Calculated properties

We ran DFT (r2SCAN) on chlorine trapped by the titanium vacancy in TiC in Fm-3m (Cl environment: 5 Ti + 6 C, off-lattice host C) and found that its shortest Cl-Ti distance is 2.34 Å, its shortest Cl-C distance is 2.59 Å, its distance of Cl from the nearest ideal C site (a vacated one) is 0.00 Å and its distance of Cl from the nearest vacated Ti site is 2.2 Å.